compound  space group  system  method  remark  result
intermetallic RuTi  Pm-3m  Ag in solid solution, chemical potentials bounded by the elemental phases or spontaneous vacancy formation, competing compounds not considered  PBEsol on r2SCAN geometries  the same calculation in r2SCAN missed its lab check; may not be converged with the cell's size; this route is in doubt  equilibrium activation energy for diffusion by the Ti vacancy mechanism, relative to its most stable site (Ru-rich limit) 5.20 eV; equilibrium activation energy for diffusion by the Ti vacancy mechanism, relative to its most stable site (Ti-rich limit) 8.41 eV
Ti5Si3  P63/mcm  dissolved Hf, rich limits set by the pure elements or spontaneous vacancies, ignoring other compounds  RPBE on r2SCAN geometries  the same calculation in r2SCAN missed its lab check; this route is in doubt  equilibrium activation energy for diffusion by the Ti vacancy mechanism, relative to its most stable site (Ti-rich limit) 5.38 eV; equilibrium activation energy for diffusion by the Ti vacancy mechanism, relative to its most stable site (Si-rich limit) 4.18 eV